Computed values

1. (110) surface of germanium with every outermost atom terminated by a single hydrogen atom, etch step (*Ge)(*GeH)2Ge(OH) + H2O(g) + NH3(g) → (*GeH)2Ge(OH)2 + *GeH + NH3(g) (H2O breaking the Ge-Ge back bond, with NH3 as the proton's relay), 1.36 nm² surface cell: r²SCAN+rVV10 vibrational zero-point term in the energy of co-adsorption of both unreacted molecules 0.18 eV, ΔE_ZPE (separated reactants → separated products) -0.02 eV